Simulation summary

NH3-mediated Si–O bond cleavage of Si(OH)3-OH in water, associative pathway, 3 additional explicit waters, etchant concentration 1 mol/L by ωB97M-V/SMD//B3LYP-D4 (remark: this method missed its lab check) -> electronic energy of INT1 (adduct) relative to the isolated reactants -38.6 kJ/mol